GaAlN2 (Pna21) by HSE06 hybrid DFT → theoretical band gap 4.39 eV
AlNi2Si (P21) by r2SCAN meta-GGA → theoretical band gap 0.00 eV
triclinic WO3 (P-1) by r²SCAN+rVV10 → theoretical band gap 2.27 eV [measured: band gap 2.6 eV (δ (triclinic), before transition to ε phase near -40 C)]
GaSi6P (R3m) by HSE06 hybrid DFT → theoretical band gap 0.56 eV
BiBa2NaSe (P63/mmc) by r2SCAN meta-GGA → theoretical band gap 1.07 eV
Al16Cu16PbTe15S16 (P1) by B3LYP → theoretical band gap 1.48 eV
Cd4Ca7Sb4Te5 (P-3m1) by G0W0 with spin-orbit coupling → theoretical band gap 1.45 eV
BaRb2O2 (R-3m) by HSE06 hybrid DFT → theoretical band gap 1.96 eV